r2SCAN run on Mo3Al in #223, Cr3Si structure, under uniaxial tensile stress along [110] finished: bond distance r_Mo–Al (bond with the largest elongation, ε_tensile = 12.5%) = 3.033 Å, bond distance r_Mo–Al (bond with the largest elongation, ε_tensile = 15%) = 3.083 Å, bond distance r_Mo–Al (bond with the largest elongation, ε_tensile = 17.5%) = 3.130 Å, bond distance r_Mo–Al (bond with the largest elongation, ε_tensile = 20%) = 3.176 Å, bond distance r_Mo–Al (bond with the largest elongation, ε_tensile = 22.5%) = 3.227 Å, bond distance r_Mo–Al (bond with the largest elongation, ε_tensile = 25%) = 3.272 Å